Crystal & Case & Method & Remark & log10 of the reaction probability at 250 °C \\
\hline
bare TiN(100) & reaction Ru(EtCp)2 → C14H17Ru* + H* (by C-H scission, on the surface's metal atoms; Ru(EtCp)2 = bis(ethylcyclopentadienyl)ruthenium) at a full inhibitor layer of benzaldehyde (bound by benzaldehyde → benzaldehyde*; 2.2 per nm²), less one molecule per cell,, 1.78 nm² cell, gas at 10 Pa & transition-state theory on rev-vdW-DF2//r2SCAN+rVV10 & not checked against measurements; a higher saddle may lie on the way; no saddle was found; the products lie above the transition state; with estimated vibrations & -1.4 \\